Crystal, Symmetry, System, Functional, Remark, Result, lab value
NaCl-type SnSe, -, -, HSE12, "doubtful: the k-points may have missed a band edge, or a crossing of bands", calculated largest eigenvalue gap in the neighborhood of the Fermi level 0.290 eV; calculated energy separation between the highest filled and lowest empty states 0.290 eV, "SnSe (phase not stated): band gap 0.9 eV (indirect, bulk)"
CrMgP₂O₇, No. 5, "phosphorus-site arsenic, 25% As-doped", vdW-DF, -, calculated energy separation between the highest filled and lowest empty states 0.777 eV, -
RbNaHgF₆ (rubidium sodium mercury fluoride), No. 149, -, DFT-r2SCAN, doubtful: the cell's symmetry or starting geometry may have kept it from a lower structure, density of electronic states g(E) within roughly 0.2 eV on either side of the Fermi level 1.223 states/eV per atom, -
Pd₂GdSiGe, No. 63, -, BEEF-vdW, -, density of electronic states g(E) within roughly 0.4 eV on either side of the Fermi level 0.684 states/eV per atom; spin polarization ratio near the Fermi energy -28.73 %; largest atomic spin magnetic moment 6.768 μ_B, -
ordered Rb₀.₈K₀.₂I, No. 71, "neutral iodine monovacancy (site 3 of 3), supercell size: 30 atoms, reference: pure elements", WC, doubtful: it includes the strain energy of another functional's geometry, formation enthalpy 4.44 eV, -
Ti₂PtAgAl₂ intermetallic, No. 187, -, MVS, -, density of electronic states g(E) within roughly 0.2 eV on either side of the Fermi level 0.804 states/eV per atom, -
Ir, No. 12, "neutral nitrogen at an interstitial site, supercell size: 27 atoms, reference: pure elements", optB88-vdW, doubtful: it includes the strain energy of another functional's geometry, formation enthalpy 3.32 eV, -
LiAuS₂ (lithium gold sulfide), No. 12, "(1 0 0) face, film thickness 13.4 Å", DFT-r2SCAN, -, γ_surf 0.23 J m-2, -
Sc4RuCu2Zn, R-3m, "neutral Sc vacancy (next to 4 Cu, 3 Ru, 6 Sc and 1 Zn), 32-atom cell", DFT-PBEsol, -, density of electronic states g(E) within roughly 0.4 eV on either side of the Fermi level 0.678 states/eV per atom, -
CdSbP, No. 5, -, DFT-PBEsol, -, ΔHf 0.00 eV per atom, -
Sc₄Ni₂GaGe₄ (scandium nickel gallium germanide), No. 12, -, DFT-HSE06, doubtful: it includes the strain energy of another functional's geometry, ΔHf -0.84 eV per atom, -
Mo₂RuCu intermetallic, No. 99, -, DFT-HSE06, doubtful: it includes the strain energy of another functional's geometry, ΔHf 0.27 eV per atom, -
ordered Sn₀.₅Si₁.₅S₃, No. 146, -, DFT-HSE06, doubtful: it includes the strain energy of another functional's geometry, excess enthalpy over a mechanical mixture of R3̄ Si₂S₃ and R3̄ Sn₂S₃ -77.40 meV/atom, -
In2Ga2P3As, Amm2, "neutral P vacancy (site 2 of 2), 32-atom cell", DFT (LDA), "doubtful: the moment doesn't fit the electron count, so bands are partly filled on this k-mesh", net spin magnetization integrated over the cell 0.876 μ_B; largest atomic spin magnetic moment 0.219 μ_B, -
MgCo₆GaC₂ (magnesium cobalt gallium carbide), No. 225, "neutral gallium monovacancy, 40-site supercell", N12, -, density of electronic states g(E) within roughly 0.4 eV on either side of the Fermi level 0.917 states/eV per atom; spin polarization ratio near the Fermi energy -25.28 %; net spin magnetization integrated over the cell 7.934 μ_B; largest atomic spin magnetic moment 0.425 μ_B, -
ZrVSb (zirconium vanadium antimonide), -, "(100) slab, thickness ≈ 8 Å, indices referred to the ordered cell", vdW-DF-C09, -, work function Φ 3.95 eV, -
Ti₄VGe₃ (titanium vanadium germanide), No. 140, -, DFT-r2SCAN, -, V/N 15.4 Å³/atom, -
Ba₃In₂Ge₂ (barium indium germanide), No. 71, "(1 0 0) face, film thickness 11.2 Å", MS-B86bl, doubtful: it includes the strain energy of another functional's geometry, γ_surf 0.65 J m-2, -
V₃Se₂ (vanadium selenide), No. 139, -, r2SCAN+D3(BJ), -, V/N 16.1 Å³/atom, -
Cu₂SiSe₃, No. 44, "(1 0 0) face, film thickness 11.7 Å", vdW-DF3-opt1, doubtful: it includes the strain energy of another functional's geometry, γ_surf 0.35 J m-2, -
Ta4Mn5Al, P4/mmm, "neutral Al vacancy, 40-atom cell, from the pure elements", r2SCAN+rVV10, doubtful: it includes the strain energy of another functional's geometry, formation enthalpy 2.27 eV, -
Ti6PdSn, Pm-3, "neutral Sn-on-Ti antisite, 32-atom cell, from the pure elements", PET-OMat-S (machine-learned potential), -, formation enthalpy 0.13 eV, -
Si₂AsNO, No. 4, -, DFT-PBEsol, -, calculated electronic band gap 2.55 eV, -
Si₂CGe, No. 12, "(0 1 0) face, film thickness 7.0 Å", DFT-r2SCAN, -, density of electronic states g(E) within roughly 0.2 eV on either side of the Fermi level 0.113 states/eV per atom, -